DFT results

Task: estimate the DFT (r2SCAN) result for Al incorporated on the Si sublattice (Al_Si) (5-fold site) in Mg5Si3 in Fmmm (on 1 of 12 sublattice sites).
Answer: lattice constant a 9.539 Å, lattice constant b 9.628 Å, lattice parameter c 13.57 Å, mean shortest interatomic distance from the doping site 2.395 Å and relative variation of the volume per atom 0.790 %